Simulation summary

1. B-for-Si substitution in the near-interface region of SiO₂ on polar-oriented 4H-SiC, 3.7 Å into the 4H-SiC from interface 1, the Si face, (0001), of 4H-SiC against SiO2: TASK (remark: one site in one model; shallow levels aren't counted) stable charge state q at EF = EV (4H-SiC) 0.00 e, equilibrium charge state at EF = EC in 4H-SiC -1 e